First-principles data

r2SCAN predicts that Sn substituting for Sb in Na3SbSeS3 (R3m) (1 in 4) has a substitutional energy of 0.47 eV.

SevenNet-0 (machine-learned potential) gives a substitutional arsenic impurity at the oxygen site (site 3 of 6) in ordered Ta1.5Nb0.5O5 (Amm2, no. 38) (1 in 20) a substitutional energy of 5.04 eV.

PBEsol predicts that a substitutional vanadium impurity at the tin site (site 2 of 3) in HfSn3O8 (Pmmm, no. 47) (1 in 6) has a substitutional energy of -1.35 eV.

LAK predicts that a substitutional cadmium impurity at the indium site (next to 4 P) in In2Ga2P3As (R3m, no. 160) (1 in 8) (remark: doubtful: it includes the strain energy of another functional's geometry) has a substitutional energy of 1.24 eV.

PET-MAD-S 1.6 (machine-learned potential) gives a substitutional niobium impurity at the titanium site in ordered Hf0.5Ti0.5Si (R-3m, no. 166) (1 in 8) a substitutional energy of 0.37 eV.

MACE-MPA-0 (machine-learned potential) predicts that a substitutional beryllium impurity at the boron site in boron monophosphide (I-4m2, no. 119) (under +1.5% of biaxial strain in the (001) plane, 1 in 16) has a substitutional energy of 0.74 eV.

r2SCAN gives a substitutional bismuth impurity at the germanium site (next to 1 Ge and 3 Sn) in ordered Sn0.25Ge0.75 (R3m, no. 160) (1 in 21) (remark: doubtful: it includes the strain energy of another functional's geometry) a substitutional energy of 1.13 eV.

revTPSS gives Te substituting for Se in PdSe2 (Pa-3) (1 in 16) (remark: doubtful: it includes the strain energy of another functional's geometry) a substitutional energy of -0.03 eV.

PBEsol predicts that a substitutional niobium impurity at the titanium site (6-fold site) in Ti3C2Ge (P6_3/mmc, no. 194) (1 in 24) has a substitutional energy of 0.36 eV.

PBEsol gives a substitutional magnesium impurity at the aluminum site in aluminium nitride (Fm-3m, no. 225) (1 in 27) a substitutional energy of 2.16 eV.

PET-OMat-S (machine-learned potential) gives Si substituting for Al in InAlS3 (R-3) (1 in 6) a substitutional energy of 2.01 eV.

r2SCAN predicts that a substitutional germanium impurity at the bismuth site in LuBiAl2O6 (R3, no. 146) (1 in 4) has a substitutional energy of 1.14 eV.